Calculated properties

compound & case & theory & remark & result \\
\hline
low-density amorphous structure of InGaZnO4 at 4.75 grams per cubic centimetre & In atom (bonded to 5 O; 3.44 Å from the defect) at interstitial H (charge -1; as H on metal; nearest metals Ga at 1.6 Å, Ga at 2.0 Å, Ga at 2.8 Å, Zn at 3.3 Å and In at 3.4 Å) & r²SCAN & such values missed their lab check, which had only other elements; a learned potential made the glass; usually not the lowest form at this charge & ¹¹⁵In NMR quadrupolar coupling parameter C_Q 263 MHz; η (EFG) 0.43 \\
amorphous SiO2 with 4.1 OH per nm² & reaction O-[C6H12BO2]* + MoCl5 → O-MoCl4* + [C6H12BO2]Cl at a full inhibitor layer of pinacolborane (bound by HBpin + H* → BC6H12O2* + H2; 2.8 per nm²), less one molecule per cell,, 1.45 nm² cell, gas at 10 Pa & transition-state theory on rev-vdW-DF2//r2SCAN+rVV10 & not checked against measurements; one patch of a glass that a learned potential made; the slab has a lower form; with estimated vibrations & log10(net TOF / s⁻¹) at 250 °C, without competing reactions -12.5; log10(net TOF / s⁻¹) at 400 °C, without competing reactions -9.9; log10(net TOF / s⁻¹) at 550 °C, without competing reactions -8.2 \\
Ru (0001), bare & reaction TiCl4 → TiCl3* + Cl* at a full inhibitor layer of acetic acid (bound by AcOH → C2H3O2* + ½ H2; 7.6 per nm²), less one molecule per cell,, 1.57 nm² surface unit cell & rev-vdW-DF2//r2SCAN+rVV10 & not checked against measurements; includes a rearrangement of the surface & E(adsorbed products) − E(separated reactants) -0.52 eV \\